{"formula": "MoO₂Cl₂ adsorbed on the H-precovered (7.3 nm⁻²), Si-terminated (112) surface of tetragonal MoSi₂", "case": "A = 1.24 nm²", "xc": "r2SCAN+rVV10//rev-vdW-DF2", "remark": "the same calculation in rev-vdW-DF2 missed its lab check on clean surfaces; the surface itself rearranges; the layer rearranges into a higher form than its reference, and a lower one may exist; an adsorbed state may be short-lived; it may split as it lands", "adsorption energy (negative values indicate binding) [eV]": -3.47, "shift in adsorption energy vs. the clean surface (positive if weaker) [eV]": -0.22}
{"formula": "Cu(hfac)(cod) adsorbed on Al-terminated θ-CuAl2(001) precovered with 1.6 CH3CH(CH2)CH3 per nm²", "case": "1.83 nm² cell, cod: 1,5-cyclooctadiene, hfac: hexafluoroacetylacetonate", "xc": "rev-vdW-DF2", "remark": "this method missed its lab check on clean surfaces; the surface itself rearranges; an adsorbed state may be short-lived; it may split as it lands; the layer has a lower arrangement that the search missed", "adsorption energy (negative values indicate binding) [eV]": -3.43}
{"formula": "SiH3CH3 adsorbed on Ru/Si-terminated CsCl-type RuSi(110) precovered with 6.2 CO per nm²", "case": "A = 0.97 nm²", "xc": "r2SCAN+rVV10//rev-vdW-DF2", "remark": "the same calculation in rev-vdW-DF2 missed its lab check on clean surfaces; it may split as it lands", "adsorption energy (negative values indicate binding) [eV]": -1.29, "shift in adsorption energy vs. the clean surface (positive if weaker) [eV]": 0.57}
{"formula": "Ta(NtBu)(NEt2)3 adsorbed on bare β-Ga2O3(010)", "case": "coverage 0.49 per nm², intact", "xc": "HSE06-D3//r2SCAN+rVV10", "remark": "not checked against measurements; the surface is metastable, as it has a lower form", "E_ads (negative for stable adsorption) [eV]": -4.03}
{"formula": "SiH3(NMe2) adsorbed on fluorinated monoclinic ZrO2(001), with 7.5 bridging F per nm²", "case": "associative (non-dissociative) adsorption at 0.93 nm⁻²", "xc": "HSE06-D3//r2SCAN+rVV10", "remark": "not checked against measurements", "E_ads (negative for stable adsorption) [eV]": -1.30}
{"formula": "acetic acid adsorbed on bare Si(111), with adatoms and rest atoms (2×2)", "case": "associative (non-dissociative) adsorption at 0.65 nm⁻²", "xc": "ωB97M-V//r2SCAN+rVV10", "remark": "the same calculation in r2SCAN+rVV10 missed its lab check; at best metastable, as a reacted form is lower in r2SCAN+rVV10; a bond of the surface opens", "E_ads (negative for stable adsorption) [eV]": -1.05}
{"formula": "Ta(NtBu)(NEt2)3 adsorbed on bare wurtzite ZnO(10-10)", "case": "associative (non-dissociative) adsorption at 0.54 nm⁻²", "xc": "RPBE-D3//r2SCAN+rVV10", "remark": "not checked against measurements", "E_ads (negative for stable adsorption) [eV]": -3.09}
{"formula": "BCl₃ on GaN(10-10) with full OH coverage of the top Ga atoms and full H coverage of the top N atoms (one per atom)", "case": "associative (non-dissociative) adsorption at 1.01 nm⁻²", "xc": "r2SCAN+rVV10", "remark": "not checked against measurements; at best metastable, as a reacted form is lower in r2SCAN+rVV10; a bond of the surface opens", "E_ads (negative for stable adsorption) [eV]": -1.73}